Calculated properties

LAK gives MnNi3 in Pm-3m (+1.6% biaxial strain in the (110) plane) (remark: doubtful: it includes the strain energy of another functional's geometry) an E_strain of -34.01 meV per atom.

PW91 predicts that a sheet of Fe2AsI has an average DOS within approximately ±0.2 eV of the Fermi level of 0.699 states/eV per atom, a DOS spin polarization near E_F of 16.68 % and a maximum local spin moment of 2.296 μ_B.

TPSS predicts that ordered Hf0.5Zr0.5O2 in No. 11 (-1.5% biaxial strain in the (010) plane) (remark: doubtful: the differences between the cells may be largely numerical noise or rounding) has a m_e* of 0.85 m_e.

r2SCAN+rVV10 gives Li4VCO6 in No. 5 a heat of formation of -2.20 eV/atom.